Simulation summary

tetragonal Au₄CaSn₄Sr (#99)
functional: GGA-PBEsol
crystal density: 9.562 g/cm³
average nearest-neighbor distance ⟨dNN⟩: 2.850 Å
unit-cell edge length a: 4.586 Å
unit-cell edge length c: 11.48 Å
average distance from the Ca site to its 17 nearest neighbors: 3.610 Å

tetragonal MnPt₉Ta₂ (#123), constrained to the Zr₂MnPt₉ lattice
functional: GGA-PBEsol
C13: 180.9 GPa
C33: 343.4 GPa
C44: 128.4 GPa
highest spin moment of any atom: 4.175 μB
VRH Poisson's ratio: 0.300
longitudinal acoustic velocity (polycrystalline average): 4.468 km/s

rhombohedral Al₆AsN₅ (#146), (0001) in-plane biaxial strain of +1%
functional: r²SCAN
effective mass of electrons: 0.26 m0

CdIrF6 (R-3), on the lattice of HgIrF6
functional: TM
net magnetic moment μ: 0.12 Bohr magnetons per atom